Computed values

Task: estimate the rev-vdW-DF2 result for Mo(CH2CHCH2)(CO)2* → Mo(CH2CHCH2)(CO)* + CO* on Mo(111).
Answer: stretched Mo-C bond length in the TS geometry (bond breaking) 2.76 Å, abs(ν_imag) at the TS, rigid slab 55 1/cm, net adsorbate charge at the transition state from Bader analysis -2.25 e and ZPE(TS) − ZPE(reactant state) -0.01 eV